Computed values

[r2SCAN] K3SrF5 [Cmc2_1]: volume = 17.1 Å³ per atom
[r2SCAN] CuAgC [P-3]: volume = 12.9 Å³ per atom